Computed values

| formula | system | theory | remark | surface distortion energy [eV] | energy cost of distorting the adsorbate from its free geometry to its adsorbed geometry [eV] | interaction energy of the deformed adsorbate and surface [eV] | ΔEc,nl on adsorption (nonlocal dispersion term) [eV] |
|---|---|---|---|---|---|---|---|
| iPrOH adsorbed on bare amorphous InGaZnO4 | undissociated, 0.86 molecules/nm² | r²SCAN+rVV10 | one small patch, and a learned potential made the glass | 0.32 | 0.10 | -2.24 | -0.28 |